Calculated properties

monoclinic FeCoO2 (C2/m, no. 12) by PBE+U → volumetric mass density 5.89 g/cm³
MgHfO3 (R3c) by vdW-DF-cx → net spin moment 0.00 μB per atom